SrGa4O7 [C2/c], +1.6% uniaxial strain along [001], other dimensions held | DFT-PBEsol | lowest optical phonon at the zone centre (negative if imaginary) 73.27 cm⁻¹
K2Li2SeTe [P4mm], +2.4% strain applied along the [110] axis | r2SCAN+D3(BJ) | lowest optical phonon at the zone centre (negative if imaginary) 80.87 cm⁻¹ | mean electronic relative permittivity 3.942 | long-wavelength refractive index (mean over directions) 1.985
β-Cu3Ti, -1.5% strain applied along the [100] axis | DFT (r2SCAN) | lowest optical phonon at the zone centre (negative if imaginary) 118.1 cm⁻¹
As4BGa2In [Pmm2] | DFT (r2SCAN) | lowest optical phonon at the zone centre (negative if imaginary) 52.44 cm⁻¹
Ba2TaSnO6 (barium tantalum tin oxide) [P4/mmm], +0.75% strain applied along the [110] axis | hybrid DFT (HSE06) | lowest optical phonon at the zone centre (negative if imaginary) 60.65 cm⁻¹
Nb-Mo-Ru compound NbMo2Ru [Ama2] | DFT-PBEsol | lowest optical phonon at the zone centre (negative if imaginary) 49.68 cm⁻¹
CsPb2F5 (cesium lead fluoride) [I4/mmm], +1.6% uniaxial deformation along [100], cell otherwise fixed | DFT-PBEsol | lowest optical phonon at the zone centre (negative if imaginary) 43.39 cm⁻¹ | mean electronic relative permittivity 3.309 | long-wavelength refractive index (mean over directions) 1.819
LaGaAl [P-6m2] | vdW-DF3-opt1 | lowest optical phonon at the zone centre (negative if imaginary) 72.39 cm⁻¹
GeSc3Se2 [Immm] | MACE-MPA-0 (machine-learned potential) | lowest optical phonon at the zone centre (negative if imaginary) 93.75 cm⁻¹
Cd2Mg2SSe3 [P3m1] | DFT (r2SCAN) | lowest optical phonon at the zone centre (negative if imaginary) 31.51 cm⁻¹
CoNiTe2O2 [P4mm], +2.4% biaxial strain in the (001) plane, other dimensions held | DFT-PBEsol | lowest optical phonon at the zone centre (negative if imaginary) 44.04 cm⁻¹
strontium metatantalate [C2/m], +3.6% shear, axes [100] and [010] | DFT (r2SCAN) | lowest optical phonon at the zone centre (negative if imaginary) 104.9 cm⁻¹ | mean electronic relative permittivity 3.616 | long-wavelength refractive index (mean over directions) 1.902
KNaCdS2 (potassium sodium cadmium sulfide) [I-4m2] | r2SCAN+D3(BJ) | lowest optical phonon at the zone centre (negative if imaginary) 46.35 cm⁻¹ | mean electronic relative permittivity 4.203 | long-wavelength refractive index (mean over directions) 2.050
MgHfPtZn [F-43m], at 5 GPa | DFT-PBEsol | lowest optical phonon at the zone centre (negative if imaginary) 107.8 cm⁻¹
Br2Cl4Cs2Si [I4/mmm] | PET-MAD-S 1.6 (machine-learned potential) | lowest optical phonon at the zone centre (negative if imaginary) 49.40 cm⁻¹
V-Ru compound VRu [P4/mmm] | DFT (r2SCAN) (remark: doubtful) | lowest optical phonon at the zone centre (negative if imaginary) 54.65 cm⁻¹